Calculated properties

Within GGA-PBEsol, a neutral nitrogen self-interstitial in B1 InN (supercell of 32 atoms) is found to have a largest shift of a host atom of 0.639 Å.
Within r²SCAN, a neutral oxygen interstitial in bcc Ta (supercell of 32 atoms) is found to have a largest shift of a host atom of 0.370 Å.
A neutral H interstitial in Al3InSb4 (P-43m) (32-atom cell) was studied in GGA-PBEsol, where its largest shift of a host atom equals 0.963 Å.
A neutral vacant oxygen site in BiBa2SbO4Cl2 (Amm2, orthorhombic) (supercell of 30 atoms) was studied in GGA-PBE, where its largest shift of a host atom equals 0.196 Å.
Within GGA-PBEsol, a neutral sulfur self-interstitial in Pt3S2Se4 (C2/m, monoclinic) (supercell of 27 atoms) is found to have a largest shift of a host atom of 0.710 Å.
A neutral chlorine self-interstitial in CdCl2 (R-3m, rhombohedral) (supercell of 48 atoms) was studied in r²SCAN+D3(BJ), where its largest shift of a host atom equals 1.905 Å.
Within GGA-PBEsol, a neutral carbon interstitial in Al9CuAgIr (P4mm, tetragonal) (supercell of 24 atoms) is found to have a largest shift of a host atom of 0.564 Å.
Within r²SCAN, a neutral aluminum self-interstitial in Al3InC3 (P-6m2, hexagonal) (supercell of 28 atoms) is found to have a largest shift of a host atom of 0.241 Å.
Within r²SCAN, a neutral fluorine interstitial in ordered Ge0.5Si0.5O2 (C2, monoclinic) (supercell of 36 atoms) is found to have a largest shift of a host atom of 0.471 Å.
A neutral vacant oxygen site (site 5 of 6) in ordered Zr0.75Hf0.25O2 (Pmm2, orthorhombic) (supercell of 24 atoms) was studied in r²SCAN, where its largest shift of a host atom equals 0.093 Å.
Within GGA-PBEsol, a neutral hydrogen interstitial in In3AsSb2 (P-3m1, trigonal) (supercell of 24 atoms) is found to have a largest shift of a host atom of 0.587 Å.
Within GGA-PBE, a neutral hydrogen interstitial in Nb2TiCN2 (P-3m1, trigonal) (supercell of 24 atoms) is found to have a largest shift of a host atom of 0.189 Å.
Within GGA-PBE, a neutral copper interstitial in schafarzikite-type NiSb2O4 (supercell of 28 atoms) (remark: not the ground state) is found to have a largest shift of a host atom of 0.167 Å.
A neutral O interstitial in zinc-blende CdSe (F-43m) (32-atom cell) was studied in GGA-PBE, where its largest shift of a host atom equals 0.746 Å.
Within r²SCAN, a neutral carbon interstitial in C15 Al2Ca (supercell of 24 atoms) is found to have a largest shift of a host atom of 0.352 Å.
A neutral antimony self-interstitial in GaSb (P3m1, trigonal) (supercell of 36 atoms) was studied in GGA-PBE, where its largest shift of a host atom equals 2.223 Å.
Within GGA-PBEsol, a neutral fluorine interstitial in GeSi2N4 (Imma, orthorhombic) (supercell of 28 atoms) is found to have a largest shift of a host atom of 0.107 Å.
Within PBE+D3(BJ), a neutral copper interstitial in InTe (P-6m2, hexagonal) (supercell of 32 atoms) is found to have a largest shift of a host atom of 0.377 Å.
A neutral boron interstitial in FeB-type TiSi (Pnma, orthorhombic) (supercell of 32 atoms) was studied in GGA-PBE, where its largest shift of a host atom equals 0.232 Å.
Within GGA-PBE, a neutral oxygen interstitial in Ca6N2SbAs (Fm-3m, cubic) (supercell of 30 atoms) is found to have a largest shift of a host atom of 0.397 Å.
A neutral tin self-interstitial in ordered Sn0.2Si0.8C (I-4m2, tetragonal) (supercell of 50 atoms) was studied in GGA-PBEsol, where its largest shift of a host atom equals 1.181 Å.
A neutral copper interstitial in MoSeTe (P-3m1, trigonal) (supercell of 24 atoms) was studied in rev-vdW-DF2, where its largest shift of a host atom equals 0.099 Å.
A neutral Cu interstitial in InCu7O4 (C2/m) (24-atom cell) was studied in GGA-PBE, where its largest shift of a host atom equals 1.262 Å.
A neutral hydrogen interstitial in MoTaN2 (P3m1, trigonal) (supercell of 32 atoms) was studied in GGA-PBEsol, where its largest shift of a host atom equals 0.072 Å.
Within GGA-PBEsol, a neutral vacant oxygen site (site 3 of 7) in orthorhombic Ti2La2O7 (Cmc2_1, orthorhombic) (supercell of 44 atoms) is found to have a largest shift of a host atom of 0.395 Å.
A neutral Sb interstitial in BiSb3SeTe5 (Cm) (30-atom cell) was studied in PBE+D3(BJ), where its largest shift of a host atom equals 0.408 Å.
Within GGA-PBEsol, a neutral aluminum self-interstitial in VAlC2 (R3m, rhombohedral) (supercell of 28 atoms) is found to have a largest shift of a host atom of 0.206 Å.
Within GGA-PBEsol, a neutral boron interstitial in PtTi3Si4 (Pm, monoclinic) (supercell of 32 atoms) is found to have a largest shift of a host atom of 0.859 Å.
Within GGA-PBE, a neutral copper interstitial in Al2InSb3 (P3m1, trigonal) (supercell of 24 atoms) is found to have a largest shift of a host atom of 0.194 Å.
A neutral vacant ruthenium site in RuC2 (Pmmn, orthorhombic) (supercell of 24 atoms) was studied in r²SCAN, where its largest shift of a host atom equals 0.294 Å.
A neutral oxygen interstitial in cubic Ti2C (supercell of 24 atoms) was studied in GGA-PBE, where its largest shift of a host atom equals 0.050 Å.
A neutral xenon interstitial in ordered In1.5Ga0.5S3 (R3, rhombohedral) (supercell of 30 atoms) was studied in GGA-PBEsol (remark: doubtful: the cells may differ in a second way, such as a distortion that only some of them made, so their differences needn't come from the stated change), where its largest shift of a host atom equals 2.553 Å.